When a neutral Sr interstitial in Sr2In2Al (space group C2/m) (30-atom cell) is calculated with r²SCAN+SOC, the average DOS within approximately ±0.4 eV of the Fermi level is 0.367 states/eV per atom.
We ran TPSS on AlGa2P2As (space group Fmmm) and found that its average DOS within approximately ±0.4 eV of the Fermi level is 0.430 states/eV per atom.
When GeSiCSn (space group Cm) is calculated with DFT-HSE06, the average DOS within approximately ±0.4 eV of the Fermi level is 0.014 states/eV per atom.
When Al4CuPd3La2 (space group P-4m2) is calculated with OFR2, the average DOS within approximately ±0.4 eV of the Fermi level is 0.712 states/eV per atom.
When Au substituting for Cu in Cu6GaO8 (space group I4/mmm) (1 in 12) is calculated with DFT-r2SCAN, the average DOS within approximately ±0.4 eV of the Fermi level is 0.419 states/eV per atom.
We ran DFT-HSE06 on Bi substituting for Si in Co2HfSi2 (space group I4/mmm) (1 in 10) and found that its average DOS within approximately ±0.4 eV of the Fermi level is 0.305 states/eV per atom.
We ran DFT-r2SCAN on Sb_Bi in BiNbTi6 (space group Amm2) (1 in 4) and found that its average DOS within approximately ±0.4 eV of the Fermi level is 1.132 states/eV per atom.
When Hf_Nb (4-fold site) in Nb5Ba2O9 (space group P4/mmm) (10% Hf) is calculated with SCAN+rVV10, the average DOS within approximately ±0.4 eV of the Fermi level is 0.211 states/eV per atom.
We ran SCAN on neutral V_Au in AuLaN (space group P4/nmm) (24-atom cell) and found that its average DOS within approximately ±0.4 eV of the Fermi level is 0.219 states/eV per atom.
We ran r²SCAN+rVV10 on Li_Ag (next to 4 Ag, 5 Al and 4 Cu) in Al3CuAg3 (space group I4mm) (1 in 15) and found that its average DOS within approximately ±0.4 eV of the Fermi level is 0.251 states/eV per atom.
We ran DFT-PBEsol on P_As (site 1 of 2) in Mo3K2As3 (space group P-6m2) (1 in 12) and found that its average DOS within approximately ±0.4 eV of the Fermi level is 0.526 states/eV per atom.
When W substituting for Ta (site 3 of 3) in Ta5CN4 (space group P-6m2) (5% W) is calculated with HISS, the average DOS within approximately ±0.4 eV of the Fermi level is 0.164 states/eV per atom.
We ran DFT-r2SCAN on Ni_Pd in Cu2PdSc4Mg (space group R-3m) (1 in 4) and found that its average DOS within approximately ±0.4 eV of the Fermi level is 0.753 states/eV per atom.
When neutral Y_i in NiHfY (space group P4/nmm) (24-atom cell) is calculated with BEEF-vdW, the average DOS within approximately ±0.4 eV of the Fermi level is 0.824 states/eV per atom.
We ran r²SCAN+SOC on neutral Hf_Ir (11-fold site) in Ir6HfSi4 (space group P-6m2) (33-atom cell) and found that its average DOS within approximately ±0.4 eV of the Fermi level is 0.347 states/eV per atom.
When Zr3YN4 (space group Pm-3m) is calculated with LAK, the average DOS within approximately ±0.4 eV of the Fermi level is 0.285 states/eV per atom.